[r²SCAN] iridium monosilicide (space group Pnma), diffusion of interstitial S, path involves Si kick-out, forming S_Si (remark: not checked against measurements): migration energy Em within the (100) plane excluding ZPE = 1.89 eV, ZPE-corrected diffusion barrier in the (100) plane = 1.86 eV